Formula & Space group & System & Functional & Remark & Computed bandgap [eV] & experiment \\
\hline
ordered ZrSi0.5Ge0.5O4 & I-4m2, No. 119 & +2% biaxial strain in the (110) plane, other dimensions held & rev-vdW-DF2 & - & 4.48 & - \\
TiAg & P-6m2, No. 187 & 1 + 1 superlattice & HSE06 & - & 0.00 & - \\
MgCd2S3 & Cmc2_1, No. 36 & - & HSEsol & - & 2.81 & - \\
CaBi2S3O & Cm, No. 8 & - & HSE06 & - & 1.77 & - \\
Ag4Zn2Al & Cmmm, No. 65 & - & HSE06 & - & 0.00 & - \\
MgAg2SiSe4 & I-42m, No. 121 & +3% uniaxial strain along [001] & N12-SX & - & 1.82 & - \\
Ca2Mn4N2AsP & Amm2, No. 38 & - & PBEsol & not the ground state & 0.00 & - \\
MoWGe4 & Cmmm & at 6 GPa & WC & - & 0.00 & - \\
BiSb3Se4Te2 & Pm, No. 6 & - & r2SCAN+rVV10 & - & 0.58 & - \\
hafnon (hafnium orthosilicate) & - & +1% uniaxial strain along [001] & B3PW91 & - & 7.44 & unstrained HfSiO4 (amorphous): band gap 6.0 eV \\
ZrPtNi4 & F-43m, No. 216 & - & HSE06 & - & 0.00 & - \\
Ta2PtPd & Cmmm, No. 65 & +1% biaxial strain in the (001) plane & HSE06 & - & 0.00 & - \\